Calculations on tetragonal TaVPd2Si4 in P4/mmm, tetragonal with r²SCAN yield an E_form of -0.3 eV per atom.

With HSE, we obtain for monoclinic Rb2LiAgThO4 in Cm, monoclinic an E_form of -2.0 eV per atom.

With MACE-MPA-0 (machine-learned potential), we obtain for hexagonal MgTi in P-6m2, hexagonal an E_form of 0.1 eV per atom.

Calculations on cubic Sc3Au in Pm-3n, cubic with r²SCAN yield an E_form of -0.4 eV per atom.

Calculations on monoclinic V2S3Se in Pm, monoclinic with rVV10 yield an E_form of -0.9 eV per atom.

Calculations on LiBrF2 in R-3m with r2SCAN-L yield an E_form of -1.7 eV per atom.

With r2SCAN+rVV10, we obtain for monoclinic AlInSe4 in C2/m, monoclinic an E_form of -0.6 eV per atom.

Calculations on cubic TaTiFe4 in F-43m, cubic with GAM (remark: doubtful) yield an E_form of -0.1 eV per atom.

Calculations on Cd2MgS2Te in P3m1 with HSE yield an E_form of -0.9 eV per atom.

Calculations on MgAgAl in Cmcm with optB88-vdW (remark: doubtful: it includes the strain energy of another functional's geometry) yield an E_form of -0.1 eV per atom.

Calculations on monoclinic Na5LiO6 in Cm, monoclinic with GGA-PBEsol yield an E_form of -1.1 eV per atom.

With r²SCAN, we obtain for tetragonal ScFeGa5 in P4/mmm, tetragonal an E_form of -0.3 eV per atom.

Calculations on tetragonal KRbAl2O4 in I-4, tetragonal with r²SCAN yield an E_form of -2.8 eV per atom.

With WC, we obtain for orthorhombic VRh in Cmmm, orthorhombic an E_form of -0.4 eV per atom.

With rSCAN, we obtain for hexagonal Li3Zn in P-6m2, hexagonal an E_form of 0.0 eV per atom.

Calculations on hexagonal Ni6GeSi2 in P-6, hexagonal with rSCAN (remark: doubtful: it relaxed to a cell whose proportions differ from the given one's by over 8%) yield an E_form of -0.5 eV per atom.

Calculations on orthorhombic Rb2PdF3Cl in Amm2, orthorhombic with WC (remark: doubtful: it includes the strain energy of another functional's geometry) yield an E_form of -2.0 eV per atom.

With optB88-vdW, we obtain for monoclinic PtS6F2 in C2/m, monoclinic an E_form of -0.6 eV per atom.

With r²SCAN, we obtain for MnRuNiAl in F-43m an E_form of -0.5 eV per atom.

Calculations on Ti3Ru2Cu in P4/mmm with OFR2 (remark: doubtful: it includes the strain energy of another functional's geometry) yield an E_form of -0.5 eV per atom.

Calculations on Rb6Au4BrCl in I4/mmm with r2SCAN+SOC yield an E_form of -0.9 eV per atom.

Calculations on trigonal BaMg2PAs in P3m1, trigonal with GGA-PBEsol yield an E_form of -1.0 eV per atom.

Calculations on cubic TiRhCuAl in F-43m, cubic with RPA@r2SCAN yield an E_form of -0.6 eV per atom.

With RPA@r2SCAN, we obtain for tetragonal SrPtSi3 in I4mm, tetragonal (remark: doubtful: it includes the strain energy of another functional's geometry) an E_form of -0.6 eV per atom.